* NV defect (q = −1) in (+0.3, +0.3, 0)%-strained diamond with Si in each of three cap positions: VASP (PBE) D value 2510 MHz, non-axial zero-field splitting parameter E 0.710 MHz, isotropic ¹³C hyperfine coupling constant A_iso at C1 80.6 MHz, ¹³C dipolar hyperfine coupling b at C1 26.3 MHz
* NV⁻ in 3C-SiC with cap Ge at (+1, +0.5, 0)% strain: our DFT code (PBE, 216 sites) D value 889.1 MHz, non-axial zero-field splitting parameter E 35.3 MHz
* VV⁰ defect in cubic SiC with one tin atom in a back position at a strain of (+1.5, −2, +1)%: VASP (PBE) D value 1628 MHz, non-axial zero-field splitting parameter E 109 MHz